{"compound": "gaseous ZrF4(NCMe)", "system": "name: (acetonitrile)tetrafluorozirconium", "method": "binary-encounter-Bethe (BEB) theory on Hartree-Fock orbitals with an ωB97M-V threshold", "remark": "not checked against measurements; its ionization threshold is unsure; Hartree-Fock's electronic state may differ from DFT's", "total electron impact ionisation cross-section at 200 eV [Å²]": 11.1, "total electron impact ionisation cross-section at 500 eV [Å²]": 7.18, "total electron impact ionisation cross-section at 1000 eV [Å²]": 4.54}
{"compound": "Ru(0001)-(2×2) with 0.25 ML of O in hcp sites", "system": "surface Ru atom (bonded to 9 Ru, and to Cl of the adsorbate; 1.2 Å below the adsorbate-free surface's top heavy atom) beside intact adsorbed BCl3, coverage 0.99 per nm²", "method": "RPBE ΔSCF on r2SCAN+rVV10 geometries", "remark": "its lab check passed, but had no case like this; at best metastable, as a reacted form is lower", "Ru 3d5/2 core-electron binding energy (CEBE) from EF on a scale anchored to one measured line [eV]": 279.62, "Ru 3d5/2 CLS relative to the substrate component [eV]": -0.37}
{"compound": "isolated Al2O3(001) slab of 4 cation layers built from the θ phase (C2/m)", "system": "indexed on a 11.8 × 2.9 × 5.6 Å cell, bare", "method": "one-shot HSE06 on r2SCAN+rVV10 orbitals and geometries", "remark": "this method missed its lab check; it may have no barrier to the lower form; only metastable; the k-mesh can miss a band edge", "average bulk-referenced IP of the two surfaces [eV]": 8.53}
{"compound": "the gas-phase dissociation AlCl2(SMe)⁻ → AlCl(SMe)⁻ + Cl", "method": "ωB97M-V//ωB97X-D3(BJ)", "remark": "not checked against measurements", "ΔE_diss(0 K) [eV]": 3.85}
{"compound": "H at an interstitial site in amorphous In-Ga-Zn oxide (In:Ga:Zn = 1:2:1 at. ratio)", "system": "171-atom sample no. 1", "method": "HISS", "remark": "a learned potential made the glass; the activation energy is too high, to judge by measurements", "long-range migration barrier from the lowest-energy site, charge state +1 [eV]": 1.41}
{"compound": "4-layer stack of BN in Ab Ca Bc Cb stacking", "system": "sites lettered from the bottom, anions in capitals", "method": "LDA", "remark": "not checked against measurements", "mean on-site electrostatic potential of layer 2 with respect to that of layer 1 (layers labeled from the bottom) [mV]": -131.1, "mean on-site electrostatic potential of layer 3 with respect to that of layer 2 (layers labeled from the bottom) [mV]": -145.5, "mean on-site electrostatic potential of layer 4 with respect to that of layer 3 (layers labeled from the bottom) [mV]": -19.6}
{"compound": "Ir(CH2CHCH2)3 adsorbed on Ir(111) precovered with 3.7 CH3C per nm²", "system": "1.61 nm² cell", "method": "RPBE//rev-vdW-DF2", "remark": "the same calculation in rev-vdW-DF2 missed its lab check on clean surfaces", "E_ads (negative if bound) [eV]": 0.98}
{"compound": "amorphous Ga2O3 (a-Ga2O3)", "system": "H atom (neighbours Ga at 1.52 Å (which has 3 O); nearest O at 2.41 and 2.46 Å) at interstitial H (charge -1; as H on metal; nearest metals Ga at 1.5 Å, Ga at 2.3 Å, Ga at 3.0 Å, Ga at 3.4 Å and Ga at 3.5 Å)", "method": "HSE06 on r2SCAN geometries", "remark": "such values missed their lab check, which had only other elements; a learned potential made the glass; usually not the lowest form at this charge; includes a lasting rearrangement of the glass", "²H C_Q [MHz]": 0.096, "EFG asymmetry parameter η": 0.04}